Within r²SCAN, AuMgHo [P-62m, hexagonal] (element: Mg) is found to have an average Mg 2p3/2 screening shift of 0.11 eV.